Calculated properties

[r2SCAN with HSE06 band edges] Zn7P10 (space group No. 43), Se atom occupying a P lattice site (SeP), Wyckoff position 16b at (0.08, 0.25, 0.21), most favourable chemical potential limit for the defect (remark: further charges may be stable): formation energy with Fermi level in mid gap = 0.24 eV
[r2SCAN with HSE06 band edges] normal spinel Mg2TiO4 (space group Fd-3m), Pr on Mg's site, in the growth that favours it most (remark: further charges may be stable): formation energy with Fermi level in mid gap = 1.82 eV
[r2SCAN with HSE06 band edges] hexagonal Ga2S3 (space group P61), Ni on Ga's site, site 6a at 0.02 0.36 0.66, in the growth that favours it most: formation energy with Fermi level in mid gap = 0.56 eV
[r2SCAN with HSE06 band edges] Ga2SbP (space group I-42d), C on Sb's site, in the growth that favours it most: formation energy with Fermi level in mid gap = 1.92 eV